Calculated properties

formula & space group & case & theory & remark & result \\
\hline
Cr2MnTi & F-43m & neutral vacancy on the Ti sublattice, 32-atom host supercell & DFT-r2SCAN & doubtful: the cells may be in different spin or electronic states, so their differences needn't come from the stated change & average DOS within approximately ±0.4 eV of the Fermi level 0.673 states/eV per atom; total spin moment per cell 9.498 μ_B \\
(110) MgPd8 surface & I4/mmm & d_slab = 11.7 Å & DFT-r2SCAN & - & E_surf 1.67 J m⁻² \\
NbSbTi2 & P4/mmm & - & N12 & - & average DOS within approximately ±0.4 eV of the Fermi level 0.808 states/eV per atom \\
B4O7Sr & Pmn21 & Zn on the B site (site 2 of 2), substitution level 1/16 & DFT-PBEsol & doubtful: the cell isn't fully relaxed & substitution energy E_sub 5.78 eV \\